## wurtzite AlN, vacancy–H defect pair ($\mathrm{V_{N}}$–$\mathrm{H_{i}}$), charge -1, C1 but nearly Cs symmetry, local vibrational mode: the highest of 3
HSE06 at r2SCAN's lattice results
harmonic wavenumber: 2125 cm-1

## aqueous OH⁻ scission of the corner Si-C bond of Si(OH)-CH$_{2}$ in the Si$_{4}$(CH$_{2}$)$_{6}$ cage cluster (other corners H-terminated), modelling SiC, 3 further explicit waters, etchant at 1 mol/L, associative path
ωB97M-V/SMD//B3LYP-D4 results
remark: this method missed its lab check
electronic energy of the reactant complex relative to the separated reactants: -61.1 kJ/mol
electronic energy of the first transition state relative to the separated reactants (Si-O forms): 17.0 kJ/mol
electronic energy of the intermediate relative to the separated reactants (adduct): 5.1 kJ/mol
electronic energy of the second transition state relative to the separated reactants (Si-C breaks and H transfer): 61.2 kJ/mol
electronic energy of the product complex relative to the separated reactants: -129.8 kJ/mol

## wurtzite GaN (P6$_{3}$mc, hexagonal), P–vacancy defect pair ($\mathrm{P_{N}}$–$\mathrm{V_{Ga}}$), net spin 1 μB at charge 0 and 0 μB at charge -1
DD-r2SCAN results
remark: the same atoms are lower as another defect; it has rearranged away from the named sites; a lower electronic state was found; such values missed their lab check
vertical photoionization energy (electron release from charge -1): 2.28 eV
vertical emission energy if radiative (hole capture at charge -1): 1.41 eV

## gaseous Rh(SiH3)(CO)3, name: tricarbonyl(silyl)rhodium
G0W0@ωB97X-D3(BJ)//ωB97X-D3(BJ) results
remark: not checked against measurements
binding energy of occupied level 1 (counted from the highest, with levels of like energy grouped): 8.5 eV
binding energy of occupied level 2 (counted from the highest, with levels of like energy grouped): 9.4 eV
binding energy of occupied level 3 (counted from the highest, with levels of like energy grouped): 9.6 eV
binding energy of occupied level 4 (counted from the highest, with levels of like energy grouped): 9.7 eV
binding energy of occupied level 5 (counted from the highest, with levels of like energy grouped): 10.5 eV
binding energy of occupied level 6 (counted from the highest, with levels of like energy grouped): 12.0 eV